DFT results

r2SCAN predicts that Ni2 Ru1 W1 (P4/mmm, no. 123) has an atomic volume of 12.5 Å³ per atom.

PET-OMat-S (machine-learned potential) predicts that Cu1 Lu1 Se3 Sr1 (Cmcm, no. 63) has an atomic volume of 24.0 Å³ per atom.

r2SCAN+rVV10 gives Ni2 Si4 Ti3 (C2/m, no. 12) an atomic volume of 13.4 Å³ per atom.

SevenNet-l3i5 (machine-learned potential) gives Ge1 S6 Si1 Sr2 (Fm3̄m, no. 225) an atomic volume of 22.3 Å³ per atom.